Computed values

| formula | space group | case | method | remark | result |
|---|---|---|---|---|---|
| single tantalum adatom at an A-type step, with its square microfacet, on Ir(111) | - | - | r²SCAN+rVV10 | - | nearest-neighbor Ir distance at the step foot 2.48 angstrom; q_Bader at the step foot 1.43 e; Hirshfeld local magnetic moment magnitude at the bottom of the step 0.00 μB |
| the reaction Ni(iPr-amd)2(g) + 2 SiH2I2(g) → NiSi2(s) + 2 CH3CH(CH3)NCHCH3(g) + 2 C2H2(g) + 2 HCN(g) + 3 H2(g) + 4 HI(g) | - | iPr-amd: N,N'-diisopropylacetamidinate | ωB97M-V with measured sublimation enthalpies and rev-vdW-DF2's formation energy of the solid | this method missed its lab check | change in enthalpy on reaction, ΔH, at 298 K 9.31 eV |
| monoclinic hafnium(IV) oxide | P2₁/c | complex of an O monovacancy and S at the O position (VO–SO), charge -1, spin 1/2, on the O site with 3 Hf at a mean 2.08 Å and the O site with 3 Hf at a mean 2.08 Å, about C1 symmetry, nucleus: Hf with 7 O at 2.05 to 2.24 Å, 3.49 Å from the atom with the most spin | DD-PBE0 on HSE06 geometries | this charge is never the stable one | local spin population from Voronoi analysis 0.011 electrons |
| hydroxylated wz-ZnO(0001) at a bridging-OH density of 5.6 nm⁻² | - | reaction O-H* + SnCl4 → O-SnCl3* + HCl (first ligand exchange), computational cell spanning 1.08 nm^2 | HSE06-D3(BJ)//r²SCAN+rVV10 | not checked against measurements; other bonds change too; the polar slab has an unscreened field | adsorption energy prior to reaction (negative values indicate binding) -3.15 eV; reaction energy from separated reactants to separated products -1.47 eV; energy of reaction with all products still adsorbed, relative to the isolated reactants -2.11 eV; energy cost of releasing the product molecule from the surface into the gas phase 0.64 eV |